Computed values

MoNbS$_{3}$Se (space group P3m1) / GFN1-xTB (tight binding) (remark: doubtful: it relaxed to a cell whose proportions differ from the given one's by over 8%) / density of states N(E) averaged over approximately E$_{F}$ ± 0.4 eV 0.505 states/eV per atom
TiNiAl2 (space group I4/mmm), (100) surface, 4.3 Å film / MEAM (force field) / E$_{surf}$ 0.99 J m-2